Computed values

We ran GGA-PBE on ScLuO3 [C2/m] and found that its a-axis lattice constant is 12.82 Å, its lattice parameter b is 3.274 Å, its lattice parameter c is 6.387 Å, its theoretical density is 7.258 g/cm^3, its mean NN distance is 2.128 Å and its conventional unit cell angle β is 113.8 deg. As measured, MgO (Fm-3m) has an electron affinity of 0.85 eV. We ran HSE06@PBE on the (110) surface plane of B3 magnesium oxide (t_film = 4.9 Å) and found that its electron affinity (EA) is 2.5 eV. We ran GGA-PBE on a (0001) thin film of gallium(III) oxide (Ga2O3) (approximately 9 Å thick, with Sc on the outermost Ga sites) and found that its valence band maximum below the vacuum level is 3.8 eV. We ran GGA-PBE on the (010) surface plane of MgZnO2 [Cm] (t_film = 6.6 Å) and found that its surface energy γ is 1.1 J/m2. We ran GGA-PBEsol on the (010) surface plane of Fe3Co2 [Fmmm] (t_film = 7.9 Å) (remark: doubtful) and found that its net magnetic moment μ is 2.3 μB/atom. When a nanosheet of SnSb2Te4 [R-3m] (2L) is calculated with rev-vdW-DF2, the mean NN distance is 3.078 Å, the vertical distance between the top and bottom atoms is 25.02 Å and the mean spacing of neighbouring layers is 13.89 Å. When a neutral Zn vacancy (site 2 of 5) in MgZn5O6 [P3m1] (periodic cell with 36 atoms) is calculated with GGA-PBEsol (remark: doubtful: the moment doesn't fit the electron count, so bands are partly filled on this k-mesh), the theoretical widest band gap in the vicinity of the Fermi level is 1.042 eV and the theoretical E_LUMO − E_HOMO is 0.000 eV. We ran GGA-PBE on Tl4In4ICl3Br4 [I4mm] and found that its harmonic average of the effective mass of holes over crystal directions is 0.451 m₀. When the (110) surface plane of PtPdAuIn [Pmm2] (t_film = 9.5 Å) is calculated with GGA-PBEsol, the vacuum work function is 5.0 eV. We ran MACE-MPA-0 (machine-learned potential) on MgCd2ZnS2O2 [Amm2] and found that its modulus of rigidity (Hill average) is 20.27 GPa, its Young's modulus E in the Hill approximation is 55.55 GPa, its highest Γ-point phonon frequency of the simulation cell is 523.4 1/cm, its mixing energy relative to MgCd2ZnO4 and MgCd2ZnS4 in the Amm2 structure is -25.53 meV/atom, its polycrystalline Poisson's ratio ν (Hill average) is 0.370 and its longitudinal sound speed in the polycrystalline material is 4.768 km/s. We ran PET-OMat-S (machine-learned potential) on the (110) surface plane of chalcopyrite silver indium selenide (t_film = 8.8 Å) and found that its surface energy γ is 0.3 J/m2. We ran GGA-PBE on the (100) surface plane of copper gallium sulfide (CuGaS2) [Pmn2_1] (t_film = 7.5 Å) and found that its mean NN distance is 2.250 Å, its extent of the slab's atomic coordinates along the surface normal is 6.405 Å and its minimum distance between any two atoms is 2.187 Å. We ran PBE+D3(BJ) on neutral H in an interstitial position in tungsten disulfide (WS2) [P6_3/mmc] (supercell of 24 atoms, under sulfur-rich conditions) and found that its ΔEf is 1.7 eV. Measurements on HfO2 (phase not stated) find an electron affinity of 2.7 eV. We ran PW91 on the (100) surface of HfO2 [Pca21] (7.9 Å film) and found that its electron affinity (EA) is 2.9 eV. We ran GGA-PBE on a S dopant on a P site in boron subphosphide (B6P) [R-3m] (1 out of 4) and found that its net spin magnetization integrated over the cell is 0.988 μB and its max. atomic spin moment ms is 0.313 μB. When the (001) surface plane of lanthanum orthoantimonate (LaSbO4) [Pbcn] (t_film = 7.7 Å) is calculated with r2SCAN+D3(BJ), the electron affinity (EA) is 3.7 eV. When the (110) surface of GaAs (F-43m) is measured, the ionisation energy is 5.49 eV ((110) face, photothreshold). We ran GGA-PBE on the (110) surface plane of zinc-blende gallium arsenide (t_film = 16.3 Å) and found that its valence band maximum below the vacuum level is 4.9 eV. We ran GGA-PBEsol on LaZn3Pt2 [P6/mmm] and found that its DOS within ~0.4 eV of EF is 0.469 states/eV per atom and its mixing energy relative to LaZn5 and LaPt5 in the P6/mmm structure is -219.2 meV/atom. When the (0001) surface plane of PtAu2Cu9 [P-3m1] (t_film = 19.2 Å) is calculated with GGA-PBE (remark: doubtful: it includes the strain energy of another functional's geometry), the surface energy γ is 1.4 J/m2. When Ba2SO [P4/mmm] is calculated with PBE+D3(BJ) (remark: doubtful: the cell and its end members may not have kept one structure), the mixing energy relative to BaO and BaS in the Fm-3m structure is 200.5 meV/atom. When a neutral W vacancy (site 3 of 4) in VW4Ge3Si7 [Cm] (30-atom cell) is calculated with MS2 (remark: doubtful: the average over energy may be far from the value at the Fermi level itself, and can even change the other way), the DOS within ~0.4 eV of EF is 0.272 states/eV per atom. When Ge2Bi2S2Te3 [Cm] is calculated with SevenNet-0 (machine-learned potential), the volume is 31 Å³ per atom. We ran GGA-PBE on Cd4SeTe3 [Cm] and found that its volume is 35 Å³ per atom. When neutral Al on the Cu site in Cu2GaAlO4 [P-3m1] (32-atom supercell at -1.2% (0001) epitaxial strain) is calculated with GGA-PBEsol, the average displacement of first-nearest-neighbor atoms away from the defect site is 0.020 Å and the maximum host-atom displacement Δr_max is 0.025 Å. We ran r²SCAN on a neutral Ge vacancy in Sr2Ni2SiGe [Pmm2] (relative to the pure elements, supercell of 24 atoms) (remark: doubtful: it includes the strain energy of another functional's geometry) and found that its ΔEf is 2.1 eV. Measurements on HfN (Fm-3m) find a work function of 3.7 eV. We ran GGA-PBE on the (110) surface plane of rock-salt hafnium nitride [Fm-3m] (t_film = 9.6 Å) and found that its vacuum work function is 3.7 eV. We ran r²SCAN on SnPb3S4 [Pm-3m] and found that its bulk modulus is 58 GPa. When the (10-10) surface of TiSiC2 [P63mc] (8.3 Å film) is calculated with GGA-PBE, the electron affinity (EA) is 2.9 eV. When a neutral Na vacancy in Na2AuAs [Cmcm] (relative to the pure elements, supercell of 32 atoms) is calculated with MACE-MPA-0 (machine-learned potential), the ΔEf is 1.1 eV. Experiment gives AlAs (F-43m) an ionisation energy of 6 eV. We ran LAK on the (10-10) surface plane of WZ aluminum arsenide (t_film = 10.4 Å) and found that its valence band maximum below the vacuum level is 5.6 eV. When a nanosheet of WMoTe4 [C2/m] (1-layer-thick film) is calculated with PBE0@PBE, the theoretical min. direct gap is 2.257 eV. We ran SCAN on LiBiSeTe [Pmn21] (remark: doubtful: it includes the strain energy of another functional's geometry) and found that its ΔEf is -0.6 eV per atom.